When a single Ru adatom on two layers of pseudomorphic Au on Ru(0001) is calculated with r²SCAN+rVV10 (remark: the adatom is metastable, as it's lower once it enters or rearranges the surface; the added element's arrangement is assumed), the closest Au separation at the energetically most favourable adsorption site is 2.51 Å, the elevation above the unadsorbed surface's outermost atom at the energetically lowest site is 1.84 Å, the Bader charge in the most favourable adsorption site is 0.51 e and the absolute Hirshfeld spin moment of the adatom at its most stable site is 2.60 Bohr magnetons.